Formula, Space group, System, Method, Remark, Energy of formation [eV]
Zr5TaGe4, P4/m, "neutral Ge interstitial, 30-atom cell, from the pure elements", HSE06 hybrid DFT, doubtful: it includes the strain energy of another functional's geometry, 0.13
SrNiGa3, "I4mm, no. 107", "point defect V_Ga⁰ (5-fold site), vs. pure elements, 25 atoms/cell", SevenNet-l3i5 (machine-learned potential), -, 1.11
La2Ir3CuAl4, "C222, no. 21", "point defect Cu_Al⁰ (site 1 of 3), vs. pure elements, 30 atoms/cell", rev-vdW-DF2, doubtful: it includes the strain energy of another functional's geometry, 1.23
LiBaP, "P-6m2, no. 187", "point defect V_Li⁰, vs. pure elements, 54 atoms/cell", r2SCAN meta-GGA, -, 1.80
Ga4AlN2As3, "R3m, no. 160", "point defect V_N⁰ (next to 4 Ga), vs. pure elements, 30 atoms/cell", HSE06 hybrid DFT, doubtful: it includes the strain energy of another functional's geometry, 0.94
Ti8C3N5, "P-1, no. 2", "point defect N_C⁰ (site 2 of 2), vs. pure elements, 32 atoms/cell", DFT (PBEsol), -, -1.85
TiTa2Nb5, "I4/mmm, no. 139", "point defect Nb_Ti⁰, vs. pure elements, 32 atoms/cell", HSE06 hybrid DFT, doubtful: it includes the strain energy of another functional's geometry, -0.35
Sr2CaSnTe4, P2/m, "neutral Sr vacancy (site 2 of 2), 32-atom cell, from the pure elements", DFT (PBEsol), -, 5.33
Ga7P2Sb5, "Cm, no. 8", "point defect Sb_P⁰ (site 1 of 2), vs. pure elements, 42 atoms/cell", TM, doubtful: it includes the strain energy of another functional's geometry, -0.04
K2AgCuF6, I4/mmm, "neutral F vacancy, 30-atom cell, from the pure elements", PET-MAD-S 1.6 (machine-learned potential), -, 2.73
ordered Zr0.5Ti0.5WSi4, "C222, no. 21", "point defect V_Si⁰ (next to 5 Si, 2 Ti, 2 W and 1 Zr), vs. pure elements, 24 atoms/cell", WC, doubtful: it includes the strain energy of another functional's geometry, 1.90
CaLaPt2Ni6B2, "P6/mmm, no. 191", "point defect La_Pt⁰, vs. pure elements, 36 atoms/cell", BLYP, doubtful: it includes the strain energy of another functional's geometry, 2.34
Y2Ni2O7, "Fd-3m, no. 227", "point defect V_Y⁰, vs. pure elements, 44 atoms/cell", r²SCAN+rVV10, -, 14.19
ordered Mg0.5Zn0.5Ga2O4, "C2/m, no. 12", "point defect V_Ga⁰ (4-fold site), vs. pure elements, 28 atoms/cell", r2SCAN meta-GGA, -, 9.38
Ga6P5Sb, P3m1, "neutral Sb vacancy, 48-atom cell, from the pure elements", DFT-LDA, doubtful: it includes the strain energy of another functional's geometry, 1.80
SnPtGe, F-43m, "neutral Ge vacancy, 24-atom cell, from the pure elements", DFT (PBEsol), doubtful, 0.54
YNiGa, "Pnma, no. 62", "point defect Ni_Y⁰, vs. pure elements, 24 atoms/cell", DFT (PBEsol), -, 2.37
Mo8Ga40Ge, "R-3, no. 148", "point defect V_Ga⁰ (site 7 of 8), vs. pure elements, 49 atoms/cell", r2SCAN meta-GGA, -, 1.07
Co4B3, C2/c, "neutral Co vacancy (site 1 of 2), 42-atom cell, B-rich", SevenNet-l3i5 (machine-learned potential), -, 0.96
La3ScO6, "R-3, no. 148", "point defect V_Sc⁰ (site 1 of 2), vs. pure elements, 40 atoms/cell", DFT (PBEsol), -, 13.36
ordered In0.875Ga0.125P0.5As0.5, "R3m, no. 160", "point defect P_i⁰, vs. pure elements, 48 atoms/cell", r2SCAN meta-GGA, -, 2.60
V4W5, "I4/mmm, no. 139", "neutral vanadium-on-W antisite defect (14-fold site), W-rich limit, 27-atom supercell", PET-OMat-S (machine-learned potential), -, 0.28
WCr4Al, F-43m, "neutral He interstitial, 24-atom cell, from the pure elements", MS2, doubtful: it includes the strain energy of another functional's geometry, 4.95
In2Al5As4Sb3, "Cm, no. 8", "point defect As_Al⁰ (site 4 of 5), vs. pure elements, 42 atoms/cell", MACE-MPA-0 (machine-learned potential), -, 1.68
CdO, "Pm-3n, no. 223", "point defect V_Cd⁰, Cd-rich limit, 24-atom supercell", SevenNet-l3i5 (machine-learned potential), -, 4.00
Li4Sr3Si2N6, C2/m, "neutral Cu interstitial, 45-atom cell, from the pure elements", r2SCAN meta-GGA, -, 4.60
W3Se2Te4, P-6m2, "neutral W vacancy (next to 6 Te), 36-atom cell, from the pure elements", r2SCAN meta-GGA, doubtful: it includes the strain energy of another functional's geometry, 2.32
Ga4AlSb5, Cm, "neutral Sb vacancy (site 3 of 5), 30-atom cell, from the pure elements", DFT (PBEsol), doubtful, 2.60
Ti6AuAs2, "P31m, no. 157", "point defect V_As⁰, vs. pure elements, 27 atoms/cell", r²SCAN+SOC, doubtful: it includes the strain energy of another functional's geometry, 4.80
V4W3Cr, "P4/mmm, no. 123", "point defect Cr_V⁰ (8-fold site), vs. pure elements, 32 atoms/cell", DFT-LDA, doubtful: it includes the strain energy of another functional's geometry, 0.16
ordered InP0.75As0.125Sb0.125, "Pm, no. 6", "point defect As_i⁰, vs. pure elements, 32 atoms/cell", GAM, doubtful: it includes the strain energy of another functional's geometry, 3.46
VOF, "P41212, no. 92", "point defect Vac_V⁰, vs. pure elements, 24 atoms/cell", HSE06 hybrid DFT, doubtful: it includes the strain energy of another functional's geometry, 6.43